Crystal & Symmetry & Case & Method & Result \\
\hline
3R-CuInO2 & - & under +1.12% shear between [0001] and [11-20] & PBEsol & energy relative to the unstrained cell 0.096 meV/atom; shear stress 0.202 GPa \\
MoP2 & Cmc21 & +1.5% uniaxial strain along [100] & PET-OMAD-S (machine-learned potential) & energy relative to the unstrained cell 1.998 meV/atom; uniaxial stress, positive in tension 2.981 GPa \\